Simulation summary

AlRh4Ca2Si3 (space group P-4m2, no. 115); DFT-r2SCAN (remark: metallic, and in good metals electrons carry most of the heat); bulk over shear modulus 2.78; longitudinal sound speed 5.85 km/s; transverse sound speed 2.88 km/s; mean sound speed 3.24 km/s; Debye temperature 376 K; minimum lattice thermal conductivity 0.98 W/(m K)